First-principles data

beta-Si3N4 (space group P6_3/m), phosphorus substitutional on nitrogen, charge +1, spin 1/2, on the N site with 3 Si at a mean 1.73 Å, about C3h symmetry, nucleus: N with 3 Si at 1.73 Å, 5.77 Å from the atom with the most spin, mean of 2 alike by r²SCAN on HSE06 geometries (remark: this charge is never the stable one) => quadrupolar coupling constant CQ for nitrogen-14 -2.18 MHz, net spin within the atom's Voronoi cell 0.007 electrons
half-monolayer (2×1)-O structure on Mo(110), with O in threefold-coordinated hollows, after adsorbing F at an areal density of 21.5 × 10¹⁴ cm⁻², 1.12 nm² cell by r²SCAN+rVV10 (remark: a rebuilt layer, which a real surface needn't reach; from a provisional projection) => arithmetic mean of the F-Mo ICOHP over added F atoms bonded to 2 Mo -3.24 eV, mean BO(F–Mo) by ICOBI, added F bonded to 2 Mo 0.37
pair of neutral C and Co atoms in vacuum, lowest electronic state found by scalar-relativistic r²SCAN => ε_HOMO(R = 0.8 Å) -3.66 eV, ε_HOMO(R = 0.9 Å) -3.87 eV, ε_HOMO(R = 1 Å) -4.13 eV, ε_HOMO(R = 1.1 Å) -4.40 eV, ε_HOMO(R = 1.2 Å) -4.65 eV, ε_HOMO(R = 1.3 Å) -4.84 eV
reaction Ti(CH3CH(CH3)O)4(g) + Si2Cl6(g) + H2(g) → TiSi2(s) + 4 CH3C(CH3)O(g) + 6 HCl(g) by ωB97M-V with measured sublimation enthalpies and rev-vdW-DF2's formation energy of the solid (remark: this method missed its lab check) => ΔrH(298 K) 8.70 eV
alpha-quartz SiO2, nitrogen in an interstitial position, charge -2, spin 1/2, about C1 symmetry, nucleus: Si with 4 O at 1.58 to 1.63 Å, 4.13 Å from the atom with the most spin by PBEsol on HSE06 geometries (remark: this charge is never the stable one; the isotropic part lacks core polarization) => isotropic hyperfine constant a(²⁹Si) 1.01 MHz, anisotropic HF interaction constant b for ²⁹Si (defined by A∥ = a + 2b) -0.14 MHz
OsO2 (space group Pa-3), r2SCAN structure by PBEsol + Boltzmann transport with a constant mean free path (remark: the same calculation in r2SCAN missed its lab check) => ordinary RH (295 K, B → 0) 5.76 ×10⁻¹⁰ m³/C
amorphous InGaZnO4 of low density (5.53 g/cm³), O atom (bonded to 2 In, 1 Ga and 1 Zn; 3.59 Å from the defect) at an O vacancy (charge +2; the missing O was bonded to 2 In and 1 Zn; nearest metals Zn at 2.8 Å, In at 2.9 Å, Zn at 3.2 Å, In at 3.3 Å and Ga at 3.6 Å) by DFT-r2SCAN (remark: such values missed their lab check; a learned potential made the glass) => ¹⁷O NMR quadrupolar coupling parameter C_Q -2.67 MHz, EFG tensor asymmetry 0.76
ZrO2 (space group Pca2_1), gold substitutional on zirconium, with the pure elements as reservoirs by rev-vdW-DF2 with HSE06 band edges (remark: not checked against measurements) => defect formation energy at mid-gap 10.73 eV, lowest-formation-energy charge state at midgap -1 e